First-principles data

| compound | case | functional | remark | frequency of the lowest optical mode at Γ in the 48-atom cell without LO-TO splitting [cm-1] | maximum optical phonon frequency at Γ (48-atom cell, LO–TO splitting neglected) [cm-1] |
|---|---|---|---|---|---|
| rutile-type TiO2 with 1 Pb and 2 Ta substituted on the Ti sublattice per 16-formula-unit cell | lowest-energy config. found, stress σ = 0, s.g. P1 | GGA-PBEsol | not checked against measurements; the rutile cell can't hold a distortion that may lower it | 38 | 830 |